Simulation summary

| compound | symmetry | system | functional | remark | E_form [eV] |
|---|---|---|---|---|---|
| CuGa4AlO8 | F-43m | V_O[0] (next to 1 Cu and 3 Ga), 28-atom simulation cell, with respect to the elemental phases | r2SCAN+rVV10 | - | 3.98 |
| Sr6N2OF3 | C2/m | neutral N interstitial, 36-atom cell, from the pure elements | DFT (r2SCAN) | - | -3.55 |
| Ge8S3Te5 | Cm | V_Te[0] (site 3 of 3), 32-atom simulation cell, with respect to the elemental phases | PET-OMAD-S (machine-learned potential) | - | 1.94 |
| Sr2BiF2 | I4/mmm | Bi_i[0], 25-atom simulation cell, with respect to the elemental phases | r2SCAN+D4+SOC | - | 2.80 |
| V6WMo | Amm2 | H_i[0], 32-atom simulation cell, with respect to the elemental phases | optB88-vdW | doubtful: it includes the strain energy of another functional's geometry | -0.12 |
| Sc3Rh2Al | P4/mmm | Rh_Sc[0] (next to 4 Al, 4 Rh and 6 Sc), 24-atom simulation cell, with respect to the elemental phases | PET-OMAD-S (machine-learned potential) | - | 0.57 |
| La2ScPdO6 | C2/m | neutral H interstitial, 30-atom cell, from the pure elements | SevenNet-0 (machine-learned potential) | - | -0.52 |
| SrMgCu10 | Pmmm | Cu_i[0], 24-atom simulation cell, with respect to the elemental phases | hybrid DFT (HSE06) | doubtful: it includes the strain energy of another functional's geometry | 0.27 |